Compound  Symmetry  System  Functional  Remark  Result
Mg-Nb co-doped wurtzite GaN with 25% Mg and 12.5% Nb on the cation sites  -  stress-free, one quasi-random Ga30Mg12Nb6N48 cell, uniform polarization reversal through the layered hexagonal structure  r2SCAN meta-GGA  the same calculation in r2SCAN+rVV10 missed its lab check; real films switch at far lower fields  intrinsic switching field from the maximum slope of the energy path, forward 23.3 MV/cm; intrinsic coercive field from max. dE/dP along the path, backward switching 22.6 MV/cm
α-cristobalite SiO₂(101) slab terminated by 4.9 single Si–OH groups per nm² of surface  -  etch step (*O)3TiF + HF(g) + H2O(g) → (*O)2TiF2···*OH + H2O(g) (HF adding across the Ti-O back bond, with H2O as the proton's relay; Ti in place of the reacting Si atom), 1.63 nm² cell  r2SCAN+rVV10  -  Ti-F distance at the transition state (a bond that the reaction forms) 1.98 Å; O-H distance at the transition state (a bond that the reaction forms, shorter of two) 1.07 Å; O-H distance at the transition state (a bond that the reaction forms, longer of two) 1.64 Å; fluorine–hydrogen separation in the transition state for the bond that breaks 1.34 Å; oxygen–hydrogen separation in the transition state for the bond that breaks 1.01 Å
amorphous In-Ga-Zn oxide (In:Ga:Zn = 2:1:2)  -  Ga atom (with a share of the trapped electrons; neighbours O at 1.88, 1.97, 2.16 and 2.35 Å; nearest metal Zn at 2.65 Å; 1.62 Å from the defect) at an O vacancy (charge 0; the missing O was bonded to 1 In, 1 Ga and 1 Zn; nearest metals Ga at 1.6 Å, Zn at 1.6 Å, In at 2.0 Å, In at 3.5 Å and Ga at 3.6 Å)  r2SCAN meta-GGA  a learned potential made the glass  number of s electrons gained within the atom's sphere on introducing the defect 0.10
amorphous InGaZnO_x (In/Ga/Zn molar ratio 1/3/2)  -  O atom (bonded to 2 In and 1 Ga at 1.85 to 2.22 Å), defect-free, quenched sample 1  r2SCAN with semicore states  such values missed their lab check; a learned potential made the glass  nuclear quadrupole coupling constant C_Q of ¹⁷O 5.21 MHz
the reaction CH3CH* → CH3C* + H* on Ir(111)  -  -  harmonic transition-state theory on optB88-vdW//rev-vdW-DF2  the same calculation in rev-vdW-DF2 missed its lab check on barriers; the saddle is mainly another motion than the bond's breaking  log10(k1/s⁻¹), forward step, T = 200 °C 12.3; log10(k1/s⁻¹), forward step, T = 300 °C 12.3; log10(k1/s⁻¹), forward step, T = 400 °C 12.3; log10 of the reverse rate constant in s⁻¹ at 300 °C, per site at unit coverages 3.4
interstitial O in a stack of monoclinic ZrO2(010) between TiN(001) electrodes with 5.5 more O per nm²  -  10.4 Å from the electrode's outer plane at interface 1, in the monoclinic ZrO2, 9.2×10¹³ per cm²  HSE06 hybrid DFT  one site in one model; the defect moves or rebonds away from this site; a lone defect's would differ; only one void was searched; not checked against measurements  E_f at the electrode's EF (O₂ molecule reference) -0.35 eV
the gas-phase dissociative electron attachment e⁻ + InHFCl → InHCl + F⁻  -  -  CCSD(T)//ωB97X-D3(BJ)  not checked against measurements  0 K thermochemical limit for the reaction 1.50 eV
a-Si₃N₄ with 4.3 NH₂/nm² and 4.3 NH/nm²  -  reaction N-H* + MoO2Cl2 → N-MoO2Cl* + HCl at a full inhibitor layer of 1,2-ethanedithiol (bound by ethanedithiol + NH2* → C2H5S2* + NH3; 3.4 per nm²), less one molecule per cell,, 1.16 nm² cell  HSE06-D3(BJ)//r2SCAN+rVV10  not checked against measurements; an unconfirmed saddle; its edge-sharing tetrahedra may be unusually reactive; one patch of a glass that a learned potential made; the reference layer relaxed to a lower form; the slab has a lower form  TS energy relative to separated reactants -0.09 eV; surface reaction barrier starting from the adsorbed state 1.00 eV
the aqueous conversion of [Cd(NH2OH)(OH)(H2O)4]⁺ (octahedral, singlet, ligand bound by 1 amine N, protonated at O on N) to [Cd(NH2OH)(OH)(H2O)3]⁺ (trigonal bipyramidal, singlet, ligand bound by 1 amine N, protonated at O on N)  -  balanced by liquid water; ligand, in any protonation state: hydroxylamine  r2SCAN-D4/SMD//B3LYP-D4 with no outer waters  not checked against measurements  ΔG° at 25 °C 8.3 kJ mol⁻¹
B-for-Si substitution at the Σ5 (310)[001] STGB of fluorite NiSi₂  -  substituting for Si 0.4 Å from the boundary plane, one solute atom per 0.92 nm²  r2SCAN meta-GGA  not checked against measurements; the solute relaxes over 1 Å off that site  segregation energy E_seg (zero: solute substituting in bulk NiSi₂, negative: bound) -0.26 eV
interstitial H near the interface of amorphous Al2O3 on β-Ga2O3(-201)  -  5.3 Å into the amorphous Al2O3 from interface 1, bonded to 1 O at charge +1, bonded to 2 Al at charge -1  HSE06 hybrid DFT  one site in one model; one charge is only metastable; this method missed its lab check  thermodynamic transition level ε(+1/0) relative to the β-Ga₂O₃ VBM 6.63 eV; transition level below conduction band of β-Ga2O3 (+1/0) -2.43 eV; E(+1/0) − EV, with EV of amorphous Al₂O₃ 5.95 eV; conduction band minimum of amorphous Al₂O₃ minus the (+1/0) charge transition level -0.51 eV; thermodynamic transition level ε(+1/-1) relative to the β-Ga₂O₃ VBM 4.54 eV; transition level below conduction band of β-Ga2O3 (+1/-1) -0.35 eV
Gd-doped polar orthorhombic Hf₀.₅Zr₀.₅O₂ (Pca2₁) with Gd on 6.25% of cation sites and charge-compensating vacancies on 1.56% of O sites  -  clamped to the polar phase's (111) plane at 0% biaxial strain, in its own lowest orientation, one quasi-random Hf15Zr15Gd2O63 cell  HSE06 on r2SCAN+rVV10 geometries  not checked against measurements; 4f levels left out  calculated energy gap (counting any defect levels) 4.9 eV
clean Cu(111)  -  tetrakis(dimethylamido)hafnium adsorbed on a full inhibitor layer of methanethiol (bound by MeSH → CH3S* + ½ H2; 6.1 per nm²), less one molecule per cell,, 1.48 nm² cell, gas at 10 Pa  transition-state theory on r2SCAN+rVV10  not checked against measurements; the inhibitors move aside, over an unknown barrier; with estimated vibrations  lg θeq for molecular adsorption at 250 °C, with no reactions considered -11.7
an isolated pair of neutral Mg and Bi atoms  -  lowest electronic state found, head-on collision, by centre-of-mass energy  scalar-relativistic ωB97M-V  not checked against measurements  r_min at 300 eV 0.818 Å; r_min at 1000 eV 0.570 Å; r_min at 3000 eV 0.3941 Å
gaseous IrBr4  -  name: iridium tetrabromide  PBE0-D3(BJ)//ωB97X-D3(BJ)  not checked against measurements  vertical electron detachment energy of the anion 4.36 eV
α-PbO2-type TiO2 with 2 Er for Ti and 1 O vacancy in 16 formula units  -  lowest arrangement found, stress-free, space group P1  r2SCAN+rVV10  not checked against measurements; the α-PbO2-type cell is partly reconstructed; the α-PbO2-type cell's phonons weren't tested  smallest unit-cell parameter 4.625 Å; second-longest unit-cell edge 4.993 Å; lattice constant along the longest crystallographic axis 5.501 Å; unit-cell volume per formula unit (V/Z) 31.74 Å3; max. displacement from ideal site 0.62 Å
the gas-phase dissociation SnMe2(NH2)2 → SnMe(NH2)2 + CH3  -  -  CCSD(T)//ωB97X-D3(BJ)  not checked against measurements  0 K bond dissociation energy 2.88 eV
C  Fd3̄m, #227  substitutional magnesium atom, charge 0, spin 1, about C3v symmetry, nucleus: C with 4 C at 1.49 to 1.56 Å, 1.49 Å from the atom with the most spin, mean of 6 alike  r2SCAN on HSE06 geometries  -  ∫(ρ↑ − ρ↓) dV over the atom's Voronoi cell 0.007 electrons
threefold-coordinated (sp²) amorphous BN  -  one NH3 molecule  transition-state theory on r2SCAN on r2SCAN+rVV10 geometries  not checked against measurements; the glass is a bond-switching model; may hold only below about 10^-11 Pa; for the intact gas, which may also react with the glass; uncertain by an order of magnitude or more; a real film may be far more permeable; in some cells a lower path may be missing, or the barrier is only a lower bound for its path, or one of the path's saddles is unconfirmed, so the barrier may be too low  log10 of the permeation coefficient in mol/(m·s·Pa) (low-pressure limit, 25 °C, median of 5 cells) -63.7
an isolated pair of neutral In and Re atoms  -  lowest electronic state found, head-on collision, by centre-of-mass energy  scalar-relativistic PBE0  not checked against measurements  r_min at 300 eV 0.983 Å; r_min at 1000 eV 0.741 Å; r_min at 3000 eV 0.546 Å
BPSG with an atomic ratio B:P:Si = 3:2:14 (modeled as Si₂₈B₆P₄O₇₅)  -  reaction Si-O + HF → Si-F + H-O of one molecule with one Si-O bond, at one 1.61 Å bond picked for a low product, with the attacked Si bonded to 4 O, and the leaving O to 1 B and 1 Si at an angle of 130° to the bond, at the transition state  r2SCAN+rVV10  the glass is a bond-switching model  imaginary frequency (rest of the glass fixed) 460 1/cm; distance between the attacked Si and the leaving O 1.76 Å; internuclear distance r between the attacked silicon and the fluorine of the attacking molecule 1.94 Å; distance between the F of the molecule and the transferred H 1.18 Å; leaving O–transferred H separation 1.17 Å
CH₃NH₂(a) → CH₂NH₂(a) + H(a) on TiN(100)-N/Ti  -  -  optB88-vdW//rev-vdW-DF2  the same calculation in rev-vdW-DF2 missed its lab check  forward barrier Ea,fwd, referenced to the adsorbed reactant 1.63 eV; Ea,app (from the gas-phase reactant) 0.55 eV
the gas-phase abstraction Co(tmeda)Cl2 + H → Co(CH3N(CH3)CH2CHN(CH3)CH3)Cl2 + H2  -  tmeda: tetramethylethylenediamine  ωB97M-V//ωB97X-D3(BJ)  this method missed its lab check on transition metals' reaction enthalpies; spin-contaminated  ΔrH(298 K) -35.0 kJ mol⁻¹; reaction free energy ΔG at 100 °C and 1 bar -47.6 kJ mol⁻¹; reaction free energy ΔG at 200 °C and 1 bar -50.8 kJ mol⁻¹; reaction free energy ΔG at 300 °C and 1 bar -54.0 kJ mol⁻¹; reaction free energy ΔG at 400 °C and 1 bar -57.2 kJ mol⁻¹
gas-phase dissociative ionization e⁻ + SiCl2(NMe2)2 → SiCl(NMe2)2⁺ + Cl + 2 e⁻  -  -  r2SCAN-D4//ωB97X-D3(BJ)  not checked against measurements  0 K thermochemical limit for the reaction 10.67 eV
gas-phase dissociative ionization e⁻ + AlCl(NEtMe) → Al(NEtMe)⁺ + Cl + 2 e⁻  -  -  B2GP-PLYP-D3(BJ)//ωB97X-D3(BJ)  not checked against measurements  0 K thermochemical limit for the reaction 11.03 eV
anatase TiO2 with 1 Y for Ti and 1 V for Ti in 8 formula units  -  lowest arrangement found, stress-free, space group Cm, the ideal anatase cell's axes a ≤ b  PBEsol on r2SCAN+rVV10 geometries  this method missed its lab check; functionals give different space groups  optical dielectric constant along the a axis 6.57; bb component of the electronic dielectric tensor 6.23; electronic (ion-clamped) permittivity along c 5.49
gaseous Ni(CO)2(NMe3)  -  name: dicarbonyl(trimethylamine)nickel  PBE0-D3(BJ)//ωB97X-D3(BJ)  not checked against measurements; the double hybrid and the other functionals disagree; more diffuse functions might bind the anion more; the ion is at best metastable  vertical electron detachment energy of the anion 0.20 eV
first intermediate in the aqueous cleavage of the Si-N bond of Si(NHSiH3)3-NH2 (a cluster model of silicon nitride) by HO2⁻ (keeping its O-O bond)  -  3 further explicit waters, etchant at 1 mol/L, associative path; at this point: adduct  ωB97M-V/SMD//B3LYP-D4  -  WBI(Si–N_leaving) 0.69; IAO charge on the central Si atom 1.68 e; IAO charge on the leaving N -0.98 e; new-bond Si–O Wiberg index 0.45
monoclinic HfO2  P21/c  La on Hf's site, charge +2, spin 3/2, about C1 symmetry, nucleus: O with 3 Hf at 2.09 to 2.24 Å and 1 O at 2.31 Å, 5.25 Å from the atom with the most spin  r2SCAN on HSE06 geometries  a lower, rearranged state exists  ¹⁷O quadrupole coupling constant -6.20 MHz; ∫(ρ↑ − ρ↓) dV over the atom's Voronoi cell 0.395 electrons
Mo(110), with half a layer of O in threefold hollows (2×1), after adsorbing 14.3 F per nm²  -  1.12 nm² cell  r2SCAN+rVV10  a rebuilt layer, which a real surface needn't reach; from a provisional projection  avg. ICOHP(Mo–Mo) of intact backbonds before modification (lifted surface Mo bound to 3 added F) -1.44 eV; average ICOHP per intact back bond to Mo on the modified surface (raised surface Mo coordinated by 3 added F) -2.12 eV
an adlayer of atomic O on Si-terminated NbSi2(10-12)  -  1.53 nm² cell  rev-vdW-DF2  -  electron work function at a surface coverage of 0.7 nm⁻² 4.93 eV; layer-averaged Bader charge of the adsorbates at a surface density of 0.7 nm⁻² -1.41 e
organosilicate glass (SiCOH) with one methyl group to three Si (modelled as Si30C10O55H30)  -  one CH4 molecule  rev-vdW-DF2 on r2SCAN+rVV10 geometries  not checked against measurements; the glass is a bond-switching model  incorporation energy at the lowest-energy site (relative to the isolated gas species, negative if bound, median of 5 supercells) -0.27 eV